Simulation summary

According to ωB97M-V/SMD//B3LYP-D4, the aqueous cleavage of the Si-N bond of SiCl(OH)2-NHSiH3 (a cluster model of nitride with leftover Cl) by HF (associative pathway, 3 additional explicit waters, etchant concentration 1 mol/L) (remark: this method missed its lab check) has a ΔEel(separated reactants → product complex) of -118.3 kJ/mol. At the optB88-vdW//rev-vdW-DF2 level, the reaction Mo(CH2CHCH2)2* → Mo(CH2CHCH2)(CH2CHCH)* + H* on Mo(110) (remark: the same calculation in rev-vdW-DF2 missed its lab check) shows a transition-state energy relative to the adsorbed reactant of 0.65 eV. At the DD-PBE0 level, interstitial H in a non-crystalline In-Ga-Zn mixed oxide (In:Ga:Zn = 4:2:3 by moles of metal) (sample #6 (168 atoms), Fermi level at the CBM, relative to ½H2) (remark: a learned potential made the glass; the activation energy is too high, to judge by measurements) shows a sum of the lowest formation energy and the long-range migration barrier, charge +1 of 0.42 eV. According to DFT (r2SCAN), a Zn atom (bonded to 4 O; 2.91 Å from the defect) at an O vacancy (charge +2; the missing O was bonded to 2 In, 1 Ga and 1 Zn; nearest metals In at 2.1 Å, In at 2.3 Å, Ga at 2.4 Å, Zn at 2.9 Å and Ga at 3.3 Å) in amorphous In-Ga-Zn oxide (In:Ga:Zn = 3:1:2) (remark: such values missed their lab check; a learned potential made the glass; includes a lasting rearrangement of the glass) has a C_Q (e²qQ/h) of ⁶⁷Zn of -32.0 MHz and an electric field gradient asymmetry parameter of 0.60. At the r2SCAN+rVV10 level, Sr adatom on free-standing N-doped monovacancy graphene, with the 3 atoms around the C vacancy replaced by N (remark: not checked against measurements) shows a cross-layer diffusion barrier starting at the landing site of 6.80 eV. At the DFT (r2SCAN) level, a Ga atom (bonded to 5 O; to 6 O without the defect; 2.75 Å from the defect) at interstitial H (charge -1; as a hydroxyl; nearest metals Ga at 2.2 Å, Zn at 2.3 Å, Ga at 2.7 Å, Ga at 2.7 Å and In at 3.0 Å) in InGaZnO4 in the amorphous state (remark: such values missed their lab check; a learned potential made the glass; metals trap two of the electrons, and in HSE06 such forms are almost never as stable as charge +1) shows a C_Q(⁷¹Ga) of 15.2 MHz and an electric field gradient asymmetry parameter of 0.67. According to DFT (r2SCAN), a Mo_Ge center in diamond-cubic Ge (neutral charge state, spin magnetic moment 2 μB) has a Mo–Ge distance to the 4 nearest Ge neighbors of 2.49 angstrom and a Mo–Ge stretching force constant for the 4 nearest Ge neighbors of 8.8 eV/Å². According to DFT (r2SCAN), an O atom (bonded to 3 Ga at 1.84 to 1.99 Å) in Ga2O3 in the amorphous state (defect-free quenched configuration #1) (remark: such values missed their lab check; a learned potential made the glass; the sign means little, as η is near 1) has a ¹⁷O quadrupole coupling constant (C_Q) of -2.85 MHz and an electric field gradient asymmetry parameter of 0.99. At the rev-vdW-DF2 on r2SCAN+rVV10 geometries level, the reaction Si-C + HF → Si-F + H-C of one molecule with one Si-C bond in amorphous SiOCN (hydrogen content 11 at.%, cell composition Si40O40N18C10H14) (at one 1.84 Å bond picked for a low transition state, with the attacked Si bonded to 2 O, 1 N and 1 C, and the leaving C to 4 Si at angles of 96°, 103° and 119° to the bond) (remark: barely checked against measurements; the glass is a bond-switching model; other bonds change too; probably about 0.2 eV too low, to judge by coupled cluster on molecules; the highest of 2 saddles; the H passes by way of another atom; a higher saddle may lie on the way) shows a barrier height ΔE‡ relative to the infinitely separated molecule and glass of 0.91 eV and an Ea (from the molecule's lowest state next to the bond) of 1.42 eV. At the one-shot HSE06 on r2SCAN+rVV10 orbitals and geometries level, a polar o-phase (Pca21) ZrO2 (100) film with 6 layers of metal ions and vacuum on both sides (c as polar axis, peroxo groups on both surfaces from 1 additional O per 26 Å² on each) (remark: not checked against measurements; it may have no barrier to the lower form; only metastable; the k-mesh can miss a band edge) shows a bulk-referenced electron affinity (average of the two surfaces) of 2.82 eV. According to hybrid DFT (HSE06), an O atom (bonded to 2 Al at 1.73 to 1.83 Å with an angle of 131°; 4.6 Å from the defect's centre; 2.7 Å into the amorphous Al2O3 from the interface) at an As vacancy (charge +3; 1.9 Å into the In0.5Ga0.5As from the interface) in a stack of Al2O3 on cation-terminated In0.5Ga0.5As(001) (remark: one small model of the interface; the alloy is an ordered stand-in; includes a wider rearrangement of the stack; a bond of the stack has broken) has a ground-state intrinsic atomic orbital charge q_IAO of O of -0.92 e. At the PBE0-D3(BJ) level, the gas-phase reaction ZnCl(OH) → Zn(OH) + Cl shows a DH_298 (bond dissociation enthalpy) of 431.0 kJ/mol and an entropy of reaction, ΔS_rxn (T = 298 K, P = 1 bar) of 129 J/(mol K).